Simulation summary

Calculations on gaseous [WI5]2 with ωB97M(2)//PBE0-D3(BJ) (remark: a ground state's spin is unsure) yield an E_BS − E_T (broken-symmetry singlet vs triplet) of 0.4 kJ/mol.
With r2SCAN-D4//PBE0-D3(BJ), we obtain for gaseous IrF3 an E_BS − E_T (broken-symmetry singlet vs triplet) of 33.3 kJ/mol.
With r2SCAN-D4//PBE0-D3(BJ), we obtain for gaseous TaI3 an E_BS − E_T (broken-symmetry singlet vs triplet) of 11.2 kJ/mol.
Calculations on gaseous [VBr4]2 with r2SCAN-D4//PBE0-D3(BJ) (remark: a ground state's spin is unsure) yield an E_BS − E_T (broken-symmetry singlet vs triplet) of 0.8 kJ/mol.
With ωB97M-V//PBE0-D3(BJ), we obtain for gaseous [MoF5]2 (remark: a ground state's spin is unsure) an E_BS − E_T (broken-symmetry singlet vs triplet) of 0.5 kJ/mol.
With ωB97M(2)//PBE0-D3(BJ), we obtain for gaseous NiCl2(NHMe2) an E_BS − E_T (broken-symmetry singlet vs triplet) of 20.4 kJ/mol.
Calculations on gaseous PtF2 with r2SCAN-D4//PBE0-D3(BJ) (remark: spin-orbit coupling is treated only roughly) yield an E_BS − E_T (broken-symmetry singlet vs triplet) of 32.3 kJ/mol.
Calculations on gaseous MoHCl3 with ωB97M(2)//PBE0-D3(BJ) yield an E_BS − E_T (broken-symmetry singlet vs triplet) of 34.9 kJ/mol.
Calculations on gaseous ReF5 with ωB97M(2)//PBE0-D3(BJ) yield an E_BS − E_T (broken-symmetry singlet vs triplet) of 33.7 kJ/mol.
With ωB97M-V//PBE0-D3(BJ), we obtain for gaseous TiEt2 an E_BS − E_T (broken-symmetry singlet vs triplet) of 29.6 kJ/mol.
With r2SCAN-D4//PBE0-D3(BJ), we obtain for gaseous RhF (remark: spin-orbit coupling is treated only roughly; the program warned about an electronic state) an E_BS − E_T (broken-symmetry singlet vs triplet) of 26.8 kJ/mol.
With r2SCAN-D4//PBE0-D3(BJ), we obtain for gaseous Mo(OEt)4 an E_BS − E_T (broken-symmetry singlet vs triplet) of 28.6 kJ/mol.
Calculations on gaseous [V(OEt)4]2 with ωB97M(2)//PBE0-D3(BJ) (remark: a ground state's spin is unsure) yield an E_BS − E_T (broken-symmetry singlet vs triplet) of 0.3 kJ/mol.
With ωB97M-V//PBE0-D3(BJ), we obtain for gaseous WBr4 an E_BS − E_T (broken-symmetry singlet vs triplet) of 29.6 kJ/mol.
Calculations on gaseous [MoCl5]2 with PBE0-D3(BJ) (remark: a ground state's spin is unsure) yield an E_BS − E_T (broken-symmetry singlet vs triplet) of 0.8 kJ/mol.
With ωB97M(2)//PBE0-D3(BJ), we obtain for gaseous ZrH2 (remark: a ground state's spin is unsure) an E_BS − E_T (broken-symmetry singlet vs triplet) of 13.0 kJ/mol.
With r2SCAN-D4//PBE0-D3(BJ), we obtain for gaseous PtBr4 (remark: a ground state's spin is unsure) an E_BS − E_T (broken-symmetry singlet vs triplet) of 6.2 kJ/mol.
Calculations on gaseous VF3 with ωB97M(2)//PBE0-D3(BJ) yield an E_BS − E_T (broken-symmetry singlet vs triplet) of 33.8 kJ/mol.